Calculated properties

DFT (r2SCAN) run on Hf1 Mg1 N3 Zr1 in #44 finished: mass density = 8.15 g/cm3, decomposition energy (negative if stable) = 29 meV per atom, atomization energy per atom = 6.43 eV atom⁻¹, electronic density of states at the Fermi level N(EF) = 0.19 per eV per atom
DFT (r2SCAN) run on Ag1 Cd2 Ga1 Po4 in #31 finished: net magnetic moment μ = 0.0 μB per atom
Boltzmann equation in the hybrid HSE06 run on Ga3AlN4 in P63mc, temperature: 300 finished: orientationally averaged κph at T = 300 K from the BTE with HSE06 force constants = 140.69 W/m·K, lattice thermal conductivity along the least conductive direction at 300 K (BTE, HSE06) = 139.22 W/m·K, lattice thermal conductivity anisotropy ratio κ_max/κ_min at 300 K (BTE, HSE06) = 1.03, mode-averaged relative phonon linewidth ⟨Γ/ω⟩ (HSE06 + BTE, 300 K) = 0.34 %, HSE06 BTE fraction of phonon thermal conductivity arising from intermode tunneling at 300 K = 0.29 %
hybrid DFT (HSE06) run on magnesium aluminium oxide spinel in #227 finished: ΔEf = -3.1 eV atom⁻¹ [measured: formation enthalpy -2299.1 kJ/mol (298.15 K, oxide melt solution calorimetry)]
Boltzmann equation in r2SCAN+rVV10 run on Se6 Ta1 Tl1 W2 in #189, temperature: 300 finished: average κ_lat (r2SCAN+vdW, 300 K) = 5.22 W/m·K, lowest principal lattice thermal conductivity at 300 K from the phonon Boltzmann equation with r2SCAN force constants = 0.68 W/m·K, κL anisotropy (max/min) at 300 K from the r²SCAN phonon BTE = 10.93, ⟨Γ/ω⟩ (phonon BTE, r2SCAN, 300 K) = 0.70 %, coherence fraction κC/(κP + κC) at 300 K from r2SCAN BTE calculations = 1.45 %
DFT (r2SCAN) run on Ca1 Mg2 in #227 finished: electrical resistivity due to phonon scattering at 300 K in the direction of highest conductivity (r²SCAN plus any spin-orbit coupling correction) = 9.31 μΩ·cm, density × phonon-limited electrical resistivity at 300 K = 16.2 μΩ cm g/cm³
r2SCAN+rVV10 run on Na1 Se1 Tl1 in #156 finished: bulk elastic modulus = 18 GPa
r2SCANh run on Cu3Ta7O19 in P63/m finished: atomic volume = 12 Å3/atom
DFT-PBEsol run on Pb2 Pd3 Sb1 in #194 finished: bulk elastic modulus = 107 GPa
r2SCANh run on Cs2Lu4Ga4Hf4O21 in P3 finished: computed electronic band gap = 4.7 eV
hybrid DFT (HSE06) run on Ge2 Sb1 Te2 in #160 finished: computed min. direct gap = 0.60 eV
DFT (r2SCAN) run on Be2 Ge1 N2(010) slab in #36 finished: surface energy σ = 1.6 J/m2
anisotropic Eliashberg theory in r2SCAN run on MnP-type PdSi in Pnma, spin-orbit: if heavy finished: anisotropic Migdal–Eliashberg critical temperature Tc (r²SCAN, SOC-corrected where applicable) = 0.2 K
r2SCAN+rVV10 run on Bi2 Sb2 Sn1 in #156 finished: ΔEf = 0.0 eV atom⁻¹
HSE06+D3 run on Bi2 S3 Sn2 Te2 in #164 finished: ΔEf = -0.4 eV atom⁻¹
DFT (r2SCAN) run on ScIr2O6 in P-31m finished: width of the transparency window above the lowest plasmon = 0.66 eV, hyperbolic bandwidth = 0.00 eV, C* (CIE L*C*h) = 12, L* value = 46, red–green coordinate a* = -5, b* value = -11